First-principles data

| formula | space group | system | method | remark | highest phonon wavenumber at q = 0 (without LO–TO splitting) [1/cm] |
|---|---|---|---|---|---|
| YTa7O19 | P-6c2 | +1.5% biaxial strain in the (0001) plane | r²SCAN | without LO-TO splitting | 988 |
| Cs2Ag2HfSe4 | C222 | - | PET-OMat-S (machine-learned potential) | without LO-TO splitting | 231 |
| hexagonal uranium nickel germanide UNi$_6$Ge$_6$ | P6/mmm | - | SevenNet-l3i5 (machine-learned potential) | without LO-TO splitting | 306 |
| Sr2RuPt3Si4 | P-4m2 | - | HSE06 | without LO-TO splitting | 373 |
| Ta3TiV2Pt2 | I4mm | - | MACE-MPA-0 (machine-learned potential) | without LO-TO splitting | 221 |
| hexagonal rubidium lanthanum thallium selenide RbLa$_2$TlSe$_4$ | P$\bar{6}$m2 | - | PET-OMAD-S (machine-learned potential) | without LO-TO splitting | 166 |
| triclinic C$_{11}$H$_{15}$CuCl$_2$N$_2$O$_2$ | P1 | at 2 GPa | rVV10 | doubtful: the cell isn't fully relaxed; without LO-TO splitting | 3351 |
| MgHgTe2 | C2/c | - | r²SCAN | without LO-TO splitting | 281 |